Simulation summary

At the GW (G₀W₀@PBEsol) level, K1 Li1 O1 in Cmce, no. 64 (+1.5% shear, axes [100] and [010]) shows a calculated min. direct gap of 4.603 eV.
At the mBEEF level, Al3 Co1 Ta2 in R-3m, no. 166 shows an E_f of -0.40 eV per atom.